[r2SCAN+rVV10] magnesium- and zirconium-codoped wurtzite GaN, with 8.33% and 8.33% of cation sites occupied, respectively, (0001) film at 0% biaxial strain, one quasi-random Ga40Mg4Zr4N48 cell, lowest unconstrained path found for polarization reversal in 48 formula units: volume per cation site (TS) = 23.91 Å^3, transition-state c/a ratio = 1.635, theoretical energy band gap (at the transition state) = 2.09 eV
[PBEsol on HSE06 geometries] monoclinic zirconia [No. 14], cobalt substituting for zirconium, charge -1, spin 2, about C1 symmetry, nucleus: Co with 5 O at 1.89 to 2.30 Å, part of the defect and with the most spin (remark: not checked against measurements): ⁵⁹Co nuclear quadrupole coupling constant = 154 MHz
[rev-vdW-DF2] HCOOH(ads) → HCOO(ads) + H(ads) on Ru(10-15) with 2.2 nm⁻² of preadsorbed trimethylenemethane, 1.35 nm² cell, tmm: trimethylenemethane (remark: this method missed its lab check on clean surfaces' barriers; the layer rearranges into a lower form than its reference; an adsorbed state may be short-lived; the layer has a lower arrangement that the search missed; the barrier may be too high, as the path starts above the reactants' lowest state; counts from the reactant's rearranged layer; the top may be too high, as its layer is in a higher form than the reactant's; the search may have missed a lower arrangement of the layer): ETS − EIS, with the adsorbed reactant as initial state = 0.71 eV
[HSE06 on r2SCAN geometries] amorphous indium gallium zinc oxide with an atomic ratio of In:Ga:Zn = 1:4:1, In atom (bonded to 6 O at 2.11 to 2.48 Å), defect-free, quenched sample 7 (remark: such values missed their lab check, which had only other elements; a learned potential made the glass): ¹¹⁵In quadrupolar coupling constant C_Q = 213 MHz
[r2SCAN+rVV10 with HSE06 band edges] monoclinic arsenic triselenide [No. 14], strontium substituting for arsenic, on the 4e site with 3 Se neighbours at a mean 2.42 Å (remark: this method missed its lab check on levels): ZPL of the conduction-band-to-defect transition (initial charge state 0) = 1.41 eV, reorganization energy for electron capture by the q = 0 defect = 0.71 eV, avg. phonon energy (e⁻ capture at q = 0) = 14 meV, lower-bound Huang-Rhys factor for capture of an electron by the defect with charge 0 = 52.2, classical barrier height Eb for radiationless electron capture at defect charge 0 = 0.17 eV, emission linewidth at 300 K for electron capture by the 0 charge state = 0.46 eV
[LDA on r2SCAN+rVV10 geometries] a shorted capacitor of polar (Pca21) Hf0.5Zr0.5O2 (001) between Ti-ended TiN(111) electrodes, 8 cation planes thick, ordered alloy, rock-salt TiN strained to fit the film, single domain, polarization counted from cubic fluorite, with Ga in place of all the outermost cations and 1/2 O removed for each outermost cation at its top interface (remark: not checked against measurements; an interface reacted; such voltages were far off in lab checks, mostly with the wrong sign): built-in potential Vbi (n-type Schottky barrier at the top electrode minus that at the bottom, at D = 0) = 1.31 V
[HSE06 ΔSCF on r2SCAN geometries] amorphous indium gallium zinc oxide with an atomic ratio of In:Ga:Zn = 3:1:1, metal atom (of those within 4 Å) whose 1s level changes most at interstitial H (charge +1) (remark: not checked against measurements; a learned potential made the glass; without the cell's charged background, about 0.2 eV higher per unit of positive charge; some sites aren't minima in HSE06; some sites include a lasting rearrangement of the glass): In 3d BE shift vs. the defect-free film's In mean (average of 22 In sites) = 0.23 eV, In 3d XPS binding-energy shift from the element's average in the defect-free film (lowest of 22 sites occupied by In) = -0.40 eV, highest In 3d core-level shift among 22 In sites, relative to the mean In 3d binding energy of the defect-free film = 0.72 eV, mean shift in In 3d core-electron binding energy (ΔCEBE) across the 8 sites whose first coordination shell is 5 O, measured from the In average in the defect-free film = 0.38 eV, mean shift in In 3d core-electron binding energy (ΔCEBE) across the 13 sites whose first coordination shell is 6 O, measured from the In average in the defect-free film = 0.12 eV
[transition-state theory with Eckart tunneling on ωB97M-V//ωB97X-D3(BJ)] abstraction reaction Sn(CH3)4 + CH3 → Sn(CH2)(CH3)3 + CH4 in the gas phase: log10(k∞/cm³ molecule⁻¹ s⁻¹) at 100 °C = -18.4, log10(k∞/cm³ molecule⁻¹ s⁻¹) at 200 °C = -17.2, log10(k∞/cm³ molecule⁻¹ s⁻¹) at 300 °C = -16.3, log10(k∞/cm³ molecule⁻¹ s⁻¹) at 400 °C = -15.6